First-principles data

Compound; Space group; Case; Functional; Remark; Smallest-magnitude principal value of the ¹¹⁹Sn hyperfine tensor [MHz]; A(¹¹⁹Sn) principal value (middle in magnitude) [MHz]; Largest-magnitude principal value of the ¹¹⁹Sn hyperfine tensor [MHz]
rutile SnO2; P42/mnm; N on O's site, charge +3, spin 1, about C1 symmetry, nucleus: Sn with 5 O at 1.97 to 2.07 Å, 2.56 Å from the atom with the most spin; hybrid DFT (HSE06); "this charge is never the stable one; the isotropic part lacks core polarization"; 71.4; 87.8; 88.3